Simulation summary

At the PBEsol + Boltzmann transport with a constant relaxation time level, YCoAl2 (Cmcm) (r2SCAN-relaxed structure, a < c < b) (remark: the same calculation in r2SCAN missed its lab check on Hall coefficients for a constant mean free path) shows an ordinary weak-field Hall coefficient at 295 K (negative if electron-like) (field along a) of -2.23 ×10⁻¹⁰ m³/C, an ordinary weak-field Hall coefficient at 295 K (negative if electron-like) (field along b) of 1.83 ×10⁻¹⁰ m³/C, an ordinary weak-field Hall coefficient at 295 K (negative if electron-like) (field along c) of -0.568 ×10⁻¹⁰ m³/C and an ordinary weak-field Hall coefficient at 295 K (negative if electron-like) (averaged over directions) of -0.322 ×10⁻¹⁰ m³/C.

According to PBEsol + Boltzmann transport with a constant mean free path, Na2CdSn (P6_3/mmc) (r2SCAN-relaxed structure) (remark: the same calculation in r2SCAN missed its lab check; its Fermi surface is small, so slight doping could change this greatly; so anisotropic that a polycrystal's value can lie far from the mean) has an ordinary weak-field Hall coefficient at 295 K (negative if electron-like) (field along a) of -139 ×10⁻¹⁰ m³/C, an ordinary weak-field Hall coefficient at 295 K (negative if electron-like) (field along c) of 130 ×10⁻¹⁰ m³/C and an ordinary weak-field Hall coefficient at 295 K (negative if electron-like) (averaged over directions) of -49.3 ×10⁻¹⁰ m³/C.

According to r2SCAN + Boltzmann transport with a constant relaxation time, Pd7Se2 (P21/c) (r2SCAN structure, axes b < a < c) (remark: this method missed its lab check on Hall coefficients for a constant mean free path; the mean Hall coefficient's sign depends on the scattering that is assumed) has an ordinary weak-field Hall coefficient at 295 K (negative if electron-like) (averaged over directions) of 1.19 ×10⁻¹⁰ m³/C.

According to r2SCAN + Boltzmann transport with a constant relaxation time, B2 HfOs (r2SCAN-relaxed structure) (remark: this method missed its lab check on Hall coefficients for a constant mean free path) has an ordinary weak-field Hall coefficient at 295 K (negative if electron-like) of 7.03 ×10⁻¹⁰ m³/C.

According to LAK + Boltzmann transport with a constant relaxation time, Ta2OsB2 (P4/mnc) (r2SCAN structure) (remark: the same calculation in r2SCAN missed its lab check on Hall coefficients for a constant mean free path; the mean Hall coefficient's sign depends on the scattering that is assumed) has an ordinary weak-field Hall coefficient at 295 K (negative if electron-like) (field along a) of 2.60 ×10⁻¹⁰ m³/C, an ordinary weak-field Hall coefficient at 295 K (negative if electron-like) (field along c) of -8.58 ×10⁻¹⁰ m³/C and an ordinary weak-field Hall coefficient at 295 K (negative if electron-like) (averaged over directions) of -1.13 ×10⁻¹⁰ m³/C.

According to r2SCAN + Boltzmann transport with electron-phonon scattering, α-tungsten monoboride (I4_1/amd) (remark: this method missed its lab check on Hall coefficients for a constant mean free path) has an ordinary weak-field Hall coefficient at 295 K (negative if electron-like) (field along a) of -1.39 ×10⁻¹⁰ m³/C, an ordinary weak-field Hall coefficient at 295 K (negative if electron-like) (field along c) of -0.470 ×10⁻¹⁰ m³/C, an ordinary weak-field Hall coefficient at 295 K (negative if electron-like) (averaged over directions) of -1.09 ×10⁻¹⁰ m³/C and a phonon-limited Hall mobility at 295 K (from the means over directions) of 7.4 cm²/(V s).

According to r2SCAN + Boltzmann transport with a constant mean free path, Ti6Si2B (P-62m) (r2SCAN-relaxed structure) (remark: this method missed its lab check; so anisotropic that a polycrystal's value can lie far from the mean) has an ordinary weak-field Hall coefficient at 295 K (negative if electron-like) (field along a) of 1.88 ×10⁻¹⁰ m³/C, an ordinary weak-field Hall coefficient at 295 K (negative if electron-like) (field along c) of 9.76 ×10⁻¹⁰ m³/C and an ordinary weak-field Hall coefficient at 295 K (negative if electron-like) (averaged over directions) of 4.50 ×10⁻¹⁰ m³/C.

According to r2SCAN + Boltzmann transport with a constant mean free path, Y5Al3C4 (P4/mbm) (r2SCAN-relaxed structure) (remark: this method missed its lab check) has an ordinary weak-field Hall coefficient at 295 K (negative if electron-like) (field along a) of -4.99 ×10⁻¹⁰ m³/C, an ordinary weak-field Hall coefficient at 295 K (negative if electron-like) (field along c) of -12.4 ×10⁻¹⁰ m³/C and an ordinary weak-field Hall coefficient at 295 K (negative if electron-like) (averaged over directions) of -7.47 ×10⁻¹⁰ m³/C.